Computed values

Calculations on ZnSnO<sub>2</sub> (P-4m2, tetragonal) with GGA-PBE yield a mass per unit volume of 5.718 g/cm3, a ⟨d<sub>NN</sub>⟩ of 2.103 angstrom, a lattice parameter along the a axis of 3.486 angstrom, a unit cell dimension c of 5.163 angstrom and a mean distance between the tin site and the 4 closest atoms of 2.329 angstrom.
With GGA-PBEsol, we obtain for GeOSe (P4/nmm, tetragonal) a mass per unit volume of 4.927 g/cm3, a ⟨d<sub>NN</sub>⟩ of 2.257 angstrom, a lattice parameter along the a axis of 3.565 angstrom, a unit cell dimension c of 8.888 angstrom and a mean distance between the germanium site and the 4 closest atoms of 2.069 angstrom.
Calculations on Au<sub>3</sub>AsS<sub>3</sub> (R3m, rhombohedral) with r²SCAN yield a mass per unit volume of 8.213 g/cm3, a ⟨d<sub>NN</sub>⟩ of 2.280 angstrom, a lattice parameter along the a axis of 10.22 angstrom, a unit cell dimension c of 5.109 angstrom and a mean distance between the gold site and the 3 closest atoms of 2.617 angstrom.
Calculations on AlP (P-6m2, hexagonal) with r²SCAN yield a mass per unit volume of 2.894 g/cm3, a ⟨d<sub>NN</sub>⟩ of 2.553 angstrom, a lattice parameter along the a axis of 3.562 angstrom, a unit cell dimension c of 3.027 angstrom and a minimum Al–neighbor distance d<sub>min</sub> of 2.553 angstrom. Experimentally, AlP (cubic, F-43m) has a density of 2.4 g/cm³ (300 K).
With GGA-PBEsol, we obtain for Ga<sub>2</sub>AlLaS<sub>6</sub> (P4/mmm, tetragonal) a mass per unit volume of 3.946 g/cm3, a ⟨d<sub>NN</sub>⟩ of 2.569 angstrom, a lattice parameter along the a axis of 4.423 angstrom, a unit cell dimension c of 10.71 angstrom and a mean distance between the aluminum site and the 12 closest atoms of 3.609 angstrom.
Calculations on BaCaHf2O6 (Imm2) with GGA-PBEsol yield a mass per unit volume of 7.737 g/cm3, a ⟨d<sub>NN</sub>⟩ of 2.155 angstrom, a lattice parameter along the a axis of 5.804 angstrom, a b-axis length of 8.091 angstrom, a unit cell dimension c of 5.762 angstrom and a mean distance between the hafnium site and the 6 closest atoms of 2.077 angstrom.
With r²SCAN, we obtain for Ni<sub>3</sub>Co<sub>3</sub>Mg<sub>2</sub>C<sub>2</sub> (P4mm, tetragonal) a mass per unit volume of 6.657 g/cm3, a ⟨d<sub>NN</sub>⟩ of 2.021 angstrom, a lattice parameter along the a axis of 3.756 angstrom and a unit cell dimension c of 7.525 angstrom.
With GGA-PBE, we obtain for B1 MgTe a mass per unit volume of 4.736 g/cm3, a ⟨d<sub>NN</sub>⟩ of 2.986 angstrom, a lattice parameter along the a axis of 5.973 angstrom and a mean distance between the tellurium site and the 6 closest atoms of 2.986 angstrom. As measured, MgTe (wurtzite, P63mc) has a density of 3.86 g/cm³ (calculated (X-ray) density).
Calculations on Nb<sub>2</sub>Zr<sub>3</sub>C<sub>5</sub> (I4/mmm, tetragonal) with GGA-PBE yield a mass per unit volume of 7.023 g/cm3, a ⟨d<sub>NN</sub>⟩ of 2.270 angstrom, a lattice parameter along the a axis of 3.268 angstrom, a unit cell dimension c of 23.00 angstrom and a mean distance between the zirconium site and the 6 closest atoms of 2.315 angstrom.
With rVV10, we obtain for FeNi<sub>2</sub>ClBr<sub>5</sub> (P3m1, trigonal) a mass per unit volume of 4.771 g/cm3, a ⟨d<sub>NN</sub>⟩ of 2.564 angstrom, a lattice parameter along the a axis of 3.684 angstrom, a unit cell dimension c of 18.01 angstrom and a mean distance between the nickel site and the 6 closest atoms of 2.543 angstrom.
Calculations on In3AlGa2P3As3 (P31m) (P31m order with 33% unlike pairs) with GGA-PBE yield a mass per unit volume of 4.582 g/cm3, a ⟨d<sub>NN</sub>⟩ of 2.506 angstrom, a lattice parameter along the a axis of 7.127 angstrom and a unit cell dimension c of 13.65 angstrom.
With GGA-PBEsol, we obtain for CoY<sub>2</sub>SrO<sub>5</sub> (Immm, orthorhombic) (ferromagnetic (110) planes stacked antiferromagnetically) a mass per unit volume of 5.750 g/cm3 and a ⟨d<sub>NN</sub>⟩ of 2.180 angstrom.